Q: What does transition-state theory on optB88-vdW//r2SCAN+rVV10 give for the reaction NH2* + MeSO3H → O3SMe* + NH3 (MeSO3H = methanesulfonic acid) on amorphous Si₃N₄ surface with 4.3 NH₂ nm⁻² and 4.3 NH nm⁻² (1.16 nm² cell, gas at 10 Pa) (remark: not checked against measurements; its edge-sharing tetrahedra may be unusually reactive; one patch of a glass that a learned potential made; the slab has a lower form)?
A: The Arrhenius activation energy of desorption of the gaseous product (250 °C) is 0.27 eV and the log10 of the rate constant of desorption of the gaseous product in s⁻¹ (250 °C) is 12.0.

Q: What does transition-state theory on HSE06-D3(BJ)//r2SCAN+rVV10 give for the reaction O-H* + GaCl3 → O-GaCl2* + HCl on amorphous SiO2 with 4.1 OH per nm² (1.45 nm² cell, gas at 10 Pa) (remark: not checked against measurements; one patch of a glass that a learned potential made; the reference surface relaxed to a lower form; the slab has a lower form)?
A: The Arrhenius activation energy of desorption of the gaseous product (250 °C) is 0.27 eV and the log10 of the rate constant of desorption of the gaseous product in s⁻¹ (250 °C) is 12.9.

Task: estimate the transition-state theory on rev-vdW-DF2//r2SCAN+rVV10 result for the reaction OH* + BuCCH → C6H9* + H2O (BuCCH = 1-hexyne) on amorphous HfO₂ with 6.7 OH per 100 Å² of surface (1.19 nm² cell, gas at 10 Pa) (remark: not checked against measurements; one patch of a glass that a learned potential made).
Answer: Arrhenius activation energy of desorption of the gaseous product (250 °C) 0.69 eV and log10 of the rate constant of desorption of the gaseous product in s⁻¹ (250 °C) 10.0

Q: What does transition-state theory on optB88-vdW//r2SCAN+rVV10 give for the reaction O-H* + SiHCl3 → O-SiHCl2* + HCl on amorphous Al₂O₃ with 7.2 OH per 100 Å² of surface (1.11 nm² cell, gas at 10 Pa) (remark: not checked against measurements; one patch of a glass that a learned potential made; other bonds change too; the slab has a lower form)?
A: The Arrhenius activation energy of desorption of the gaseous product (250 °C) is 0.37 eV and the log10 of the rate constant of desorption of the gaseous product in s⁻¹ (250 °C) is 11.1.